First-principles data

Ti2NbTa2C5 (R-3m), neutral Ta vacancy, 40-atom cell by HISS => DOS within ~0.4 eV of EF 0.185 states/eV per atom